First-principles data

According to harmonic transition-state theory on optB88-vdW//rev-vdW-DF2, the reaction SiBr* + H* → HBr* + Si* on Si-terminated tetragonal WSi2(112) (remark: the same calculation in rev-vdW-DF2 missed its lab check on barriers) has a log10(kf/s⁻¹) at 200 °C, per site at unit coverages of -1.6, a log10(kf/s⁻¹) at 300 °C, per site at unit coverages of 1.0, a log10(kf/s⁻¹) at 400 °C, per site at unit coverages of 2.9 and a 300 °C reverse rate constant per site at unit coverages, log10(k/s⁻¹) of 11.7. At the r2SCAN+rVV10 level, Al on Pt(110) in pseudomorphic registry (3 atomic layers thick) (remark: the program warned about an electronic state; the slab's magnetism may be an artefact) shows an electron work function of 4.32 eV, a d_min(first layer–Pt_sub) of 2.53 angstrom, a Bader charge q per atom, first atomic layer of 1.83 e and an absolute Hirshfeld spin moment per atom of the top layer of 0.00 μB. According to LAK ΔSCF on r2SCAN geometries, an O atom (neighbours Ga at 1.81 Å (which has 4 O), In at 2.06 Å (5 O), In at 2.14 Å (5 O); 2.72 Å from the defect) at interstitial H (charge -1; as H on metal; nearest metals In at 1.8 Å, In at 2.0 Å, Ga at 3.0 Å, Ga at 3.0 Å and In at 3.1 Å) in am-InGaZnO4 (remark: not checked against measurements; a learned potential made the glass; usually not the lowest form at this charge; includes a lasting rearrangement of the glass; without the cell's charged background, about 0.2 eV higher per unit of positive charge) has a core-electron binding energy shift ΔCEBE of O 1s from the O mean in the defect-free film of -0.38 eV. According to a collision-limit estimate on CCSD(T)//PBE0-D3(BJ), the gas-phase reaction Co(SiH3)(CO)4 → Co(SiH3)(CO)3 + CO (remark: not checked against measurements; a large T1 diagnostic) has a log₁₀ of the upper-bound high-pressure-limit rate coefficient in s⁻¹ at 200 °C of 2.3, a log₁₀ of the upper-bound high-pressure-limit rate coefficient in s⁻¹ at 300 °C of 5.1 and a log₁₀ of the upper-bound high-pressure-limit rate coefficient in s⁻¹ at 400 °C of 7.0. At the transition-state theory on r2SCAN+rVV10 (no better than guessing on published processes) level, the initial uptake of MoCl5 after the inhibitor butanal (100 Pa; a layer with a one-molecule gap in each cell wherever it stays) on clean Mo(110) vs. SiOCH modelled as methylated a-SiO2 with 2.8 Si-CH3/nm² and 1.4 OH/nm² (precursor supplied at 10 Pa) (remark: this method missed its lab check on sticking probabilities; first steps on ideal surfaces, not a film's selectivity; one patch of a glass that a learned potential made; the slab may have a lower form; this approach missed its lab check on selectivity; uptake on Mo(110) is rough) shows a decadic logarithm of the uptake rate ratio r(Mo(110))/r(SiOCH) at 250 °C of 3.3 and a decadic logarithm of the uptake rate ratio r(Mo(110))/r(SiOCH) at 400 °C of 3.7. According to r2SCAN on r2SCAN+rVV10 geometries, a C atom (bonded to 3 H and N; one of 4 alike) of intact adsorbed SiMe2(NMe2)2 on SiO2 (amorphous, dried, strained and exposed Si, free OH: 1.4/nm²) (adsorption density 0.69 nm⁻²) (remark: one small patch, and a learned potential made the glass; the surface is metastable, as it has a lower form) has a ground-state partial charge on C from Bader analysis of 0.26 e, a final-state Bader charge of C, including the core-hole charge of -0.78 e, a Bader electron gain ΔN of the adsorbate in response to core ionization (overestimates the transferred charge) of 0.09 and a CLS_max − CLS_min for C 1s over like atoms (initial state) of 0.25 eV. According to r2SCAN+rVV10, a 5-layer stack of BN in Ab Bc Ab Ca Ab stacking (stacking sequence read from the bottom up, capital letters denote anions) (remark: not checked against measurements) has an E_CBM at M w.r.t. the vacuum above the top surface of -1.210 eV, a layer-projected weight of the conduction band minimum (CBM) on layer 1 from the bottom of 7 %, a layer-projected weight of the conduction band minimum (CBM) on layer 2 from the bottom of 48 %, a layer-projected weight of the conduction band minimum (CBM) on layer 3 from the bottom of 28 %, a layer-projected weight of the conduction band minimum (CBM) on layer 4 from the bottom of 13 % and a layer-projected weight of the conduction band minimum (CBM) on layer 5 from the bottom of 3 %. According to ωB97M-V//ωB97X-D3(BJ), the gas-phase dissociative ionization e⁻ + Sb(SH)2 → Sb(SH)⁺ + SH + 2 e⁻ (remark: not checked against measurements) has a thermodynamic threshold energy at 0 K of 10.30 eV. According to harmonic transition-state theory on r2SCAN+rVV10//rev-vdW-DF2, the reaction CHCHCHCCHCHC* → CCHCHCCHCHC* + H* on Rh(211) (remark: the same calculation in rev-vdW-DF2 missed its lab check on barriers; the slab's lower magnetic state isn't used) has a log₁₀ of the forward rate constant kf (s⁻¹) at 200 °C of 12.6, a log₁₀ of the forward rate constant kf (s⁻¹) at 300 °C of 12.8, a log₁₀ of the forward rate constant kf (s⁻¹) at 400 °C of 12.9 and a 300 °C reverse rate constant per site at unit coverages, log10(k/s⁻¹) of 6.8. At the LAK on r2SCAN geometries level, an O atom (bonded to 1 In and 3 Zn; 3.07 Å from the defect) at an O vacancy holding one H (charge +1; as H on metal; the missing O was bonded to 4 Zn; nearest metals Zn at 1.9 Å, Zn at 2.1 Å, Zn at 2.4 Å, Zn at 2.8 Å and Zn at 2.9 Å) in amorphous In-Ga-Zn-O (In:Ga:Zn = 1:1:4) (remark: such values missed their lab check; a learned potential made the glass) shows a ¹⁷O NMR quadrupolar coupling parameter C_Q of -2.80 MHz. According to RPBE, a 2-atom W cluster on bare ZrN(100) (lowest form found, unreacted with the surface) (remark: the same calculation in r2SCAN+rVV10 missed its lab check) has a per-atom dissociation energy of the supported cluster into isolated adatoms of 1.02 eV, an energy to remove one atom from the cluster as an isolated adatom of 2.05 eV, an E/atom above the bulk metal of 3.10 eV and an energy released per atom on forming the adsorbed cluster from free gas-phase atoms (positive if exothermic) of 4.55 eV. At the PBEsol + Boltzmann transport with a constant mean free path level, pyrite-type RhTe2 (r2SCAN-optimized geometry) (remark: not checked against measurements) shows a transverse orbital magnetoresistance ratio averaged over three axes for field times mean free path of 100 T nm of 1.6 %, a transverse orbital magnetoresistance ratio averaged over three axes for field times mean free path of 1000 T nm of 42 %, a relative resistivity change from orbital motion in a longitudinal magnetic field, averaged over three axes at Bℓ = 100 T nm of 0.94 % and a relative resistivity change from orbital motion in a longitudinal magnetic field, averaged over three axes at Bℓ = 1000 T nm of 26 %. At the r2SCAN level, a Ga atom (bonded to 4 O; 1.81 Å from the defect) at an O vacancy (charge 0; the missing O was bonded to 3 In and 1 Ga; nearest metals Ga at 1.8 Å, In at 1.8 Å, In at 2.2 Å, In at 2.5 Å and Ga at 3.3 Å) in amorphous oxide of In and Ga in the atomic ratio 1:1 (remark: not checked against measurements; a learned potential made the glass; with the core hole its sign may differ) shows an initial-state Ga 1s core-level binding energy shift relative to the Ga average in the defect-free film of 0.56 eV and a Ga 1s binding energy shift in the initial-state approximation, relative to the same atom without the defect of 0.28 eV. According to r2SCAN+rVV10, a free-standing (101) film of 5 cation layers cut from tetragonal (P42/nmc) Hf0.5Zr0.5O2 (indexed on a 3.6 × 3.6 × 5.2 Å cell, Hf and Zr in alternate planes, with 4 × (O added as a peroxide) on each face per 45 Å² cell) (remark: not checked against measurements; it may have no barrier to the lower form; only metastable) has an average metal–oxygen bond distance for O bonded to 3 cations on the side with the higher vacuum level of 2.10 angstrom, an average Bader charge of O bonded to 3 cations at the surface with the higher vacuum level of -1.31 e, an average metal–oxygen bond distance for O bonded to 4 cations on the side with the higher vacuum level of 2.22 angstrom, an average Bader charge of O bonded to 4 cations at the surface with the higher vacuum level of -1.35 e, a mean bond length of peroxide O bound to 2 cations (at the face with the higher vacuum level) of 2.17 Å and a mean Bader charge of peroxide O bound to 2 cations (at the face with the higher vacuum level) of -0.67 e. At the r2SCAN-D4/SMD//B3LYP-D4 with no outer waters level, the aqueous half-reaction [CrO2F(OH)] + 2 H2O + 3 H⁺ + 3 e⁻ ⇌ [CrF(OH)2(H2O)3] (remark: the same calculation in ωB97M-V/SMD missed its lab check; the method's mean absolute error on like measurements is 0.26 V) shows a standard reduction potential on the SHE scale of 0.81 V. According to CCSD(T)//ωB97X-D3(BJ), dissociative electron attachment to gas-phase B(OH) giving B⁻ + OH (remark: not checked against measurements) has a thermodynamic threshold energy at 0 K of 6.43 eV.